- Ni3Si (trinickel silicide) (Pm-3m), Cu₃Au-type, simple shear on the (111) plane in the [11-2] direction, other stress components relaxed: r²SCAN (remark: past the first instability in r2SCAN) bond distance r_Ni–Si (bond with the largest elongation, shear strain 7%) 2.529 Å, bond distance r_Ni–Si (bond with the largest elongation, shear strain 10.5%) 2.573 Å, bond distance r_Ni–Si (bond with the largest elongation, shear strain 14%) 2.620 Å, bond distance r_Ni–Si (bond with the largest elongation, shear strain 14.9%) 2.633 Å, bond distance r_Ni–Si (bond with the largest elongation, shear strain 15.8%) 2.645 Å, bond distance r_Ni–Si (bond with the largest elongation, shear strain 17.5%) 2.670 Å
- ZnO (zinc monoxide), Al-Cu pair (Al_{Zn}–Cu_{Zn}), charge +1, spin 1/2, about Cs symmetry, nucleus: O with 1 Al at 1.77 Å, 2 Zn at 2.01 to 2.02 Å and 1 Cu at 2.18 Å, 2.18 Å from the atom with the most spin: r2SCAN on HSE06 geometries (remark: in a test radical the isotropic part was over 25% off the all-electron value) ¹⁷O isotropic hyperfine coupling constant 0.84 MHz, anisotropic ¹⁷O hyperfine coupling constant b (A∥ = a + 2b) -2.07 MHz
- F-covered bixbyite In2O3(111) with 3.4 F atoms per nm², reaction In(CH3COO)3* → In vacancy + In(CH3COO)3(g) at a top In atom (originally bonded to 3 O and 3 F), 1.78 nm^2 surface supercell: rev-vdW-DF2//r2SCAN+rVV10 (remark: not checked against measurements; a state may be metastable) energy change on desorption of the etch product 4.29 eV
- unpassivated germanium (100) in the p(2×2) tilted-dimer structure, Si atom (in SiH3; bonded to 3 H, and to Ge of the surface) of the adsorbed product of the step SiH3(NiPr2) → SiH3* + NiPr2*, surface coverage 0.78 nm⁻²: HSE06 ΔSCF on r2SCAN+rVV10 geometries (remark: its lab check passed, but had no case like this; the product may have lower forms) Si 2p3/2 binding energy (referenced to the vacuum level of the adsorbate-free surface, calibrated to one measured line) 104.71 eV
- Al(C2H5)2Cp adsorbed on Al/Cu-terminated η2-CuAl(001) (axes b < c < a): rev-vdW-DF2 (remark: an adsorbate's ring lies on the surface, and has nearly left its metal) shortest Al–Cu bond length between adsorbate and surface 2.42 Å, shortest bond between an Al atom of the adsorbate and an Al atom of the surface 2.77 Å, shortest C–Al bond length between adsorbate and surface 2.08 Å, r_max(Al–C), adsorbate-internal bonds 2.29 Å, longest C-C bond length in the adsorbate 1.57 Å
- AlN (aluminium nitride), Ca-vacancy pair (Ca_{Al}–V_{Al}), total magnetization (μB): 2 for q = -2, 1 for q = -3, metastable minimum for q = -2: DD-r2SCAN (remark: the pair isn't bound at some charges; the carrier changes its orbital on the way; from an extrapolated curve; such barriers missed their lab check, and real ones can be far lower) classical barrier for electron capture at charge state -2 (configuration-coordinate diagram) 1.91 eV, classical hole capture barrier at charge -3 from the configuration coordinate diagram 2.01 eV
- O(2×2)/Ru(0001) surface with hcp-site O at 1/4 ML coverage, P atom (bonded to 3 O and C) of intact adsorbed BuPO3H2, surface coverage 0.57 nm⁻²: r2SCAN+rVV10 minimum bond distance r_min(P–O) 1.51 Å, d_max(P–O) 1.57 Å, phosphorus–carbon bond length 1.79 Å, vertical distance above the highest heavy atom of the adsorbate-free surface 2.2 Å
- a Si vacancy near the interface of HfO2/SiO2 on Si(110), 0.6 Å into the Si from interface 4, the lower (110) face of Si against SiO2, at a site bonded to 1 O + 3 Si: HSE (remark: one site in one model; a metastable level; includes a wider rearrangement of the stack; not converged with the cell's size; this method missed its lab check) energy of the +2/+1 charge transition level above the valence-band maximum of silicon 0.32 eV, CTL (+2/+1) depth below the Si CBM 0.81 eV, (+2/+1) charge transition level above the VBM of amorphous HfO2 2.90 eV, (+2/+1) charge transition level below the CBM of amorphous HfO2 2.65 eV, (+2/+1) charge transition level above the VBM of amorphous SiO2 3.91 eV, (+2/+1) charge transition level below the CBM of amorphous SiO2 3.56 eV